## TiPtS3Te (space group P3m1)
rVV10 results
bulk modulus K: 42 GPa

## SrAu4ZnIn (space group I-4m2)
GAM results
heat of formation: -0.3 eV atom⁻¹

## rock-salt PbSe (space group Fm-3m), -1% biaxial strain in the (110) plane
r2SCAN+rVV10 results
remark: without LO-TO splitting
highest optical phonon frequency at Γ: 58 cm⁻¹
lab value: unstrained PbSe (Fm-3m): zone-centre TO phonon 44 cm⁻¹ (300 K)

## HfNbMo2 (space group Fm-3m)
PBEsol results
intrinsic resistivity at 300 K: 11 μΩ-cm

## ScGa3InN5 (space group Imm2)
vdW-DF2 results
V/N: 12 Å^3/atom

## ZrNbSb (space group I4/mmm)
LDA results
remark: doubtful: it includes the strain energy of another functional's geometry
heat of formation: -0.6 eV atom⁻¹

## Mo3Cr (space group Immm), +1% biaxial strain in the (001) plane
r2SCAN results
calculated energy gap: 0.0 eV

## Cd4PbTe5 (space group R3m)
r2SCANh+SOC results
calculated minimum direct band gap: 1.323 eV

## CuPbAsO4 (space group P-1), +0.75% biaxial strain in the (001) plane
PBEsol results
remark: doubtful: a label or description may not fit the structure that was computed
static dielectric constant ε0: 14

## HfScTa4 (space group F-43m)
PET-OMat-S (machine-learned potential) results
heat of formation: 0.2 eV atom⁻¹

## Rb6H4IBr (space group C2/m)
PET-OMat-S (machine-learned potential) results
lowest ω_opt(Γ) (< 0 if imaginary): 32.83 cm⁻¹

## La3FeSn (space group P4mm)
N12 results
V/N: 28 Å^3/atom